{"formula": "PbSiC2", "sg": "R3m", "xc": "PBE", "volume [Å³/atom]": 14.3}
{"formula": "KNaAu2", "sg": "P4/mmm", "case": "(110)-oriented surface, t_film = 5.3 Å", "xc": "LDA", "work function [eV]": 3.20}